Simulation summary

Q: What does HSE06 give for La₄AlSbSe₂ (P2/m)?
A: The calculated electronic band gap is 0.00 eV.

Q: What does BEEF-vdW give for the Fe(Nb) defect in Nb₃S₄ (P6₃/m) (8.33% Fe-doped)?
A: The DOS within ~0.4 eV of E_F is 0.432 states/eV per atom, the spin polarisation near the Fermi level is -1.81 %, the net spin magnetisation per cell is 2.418 Bohr magnetons and the largest on-site spin moment is 2.658 Bohr magnetons.

Q: What does SevenNet-l3i5 (machine-learned potential) give for Mn₄PdNi₅ (Pmmm) (remark: doubtful: it relaxed to a cell whose proportions differ from the given one's by over 8%)?
A: The G_VRH is 53.73 GPa, the Young's modulus (Voigt–Reuss–Hill average) is 144.9 GPa, the max. Γ phonon freq. (computed cell) is 235.6 1/cm and the isotropic Poisson ratio (VRH) is 0.349.

Q: What does SCAN+rVV10 give for the Zr(Nb) defect in NbVO₅ (Pnma) (substitution level 1/4) (remark: doubtful)?
A: The net spin magnetisation per cell is 0.500 Bohr magnetons and the largest on-site spin moment is 0.253 Bohr magnetons.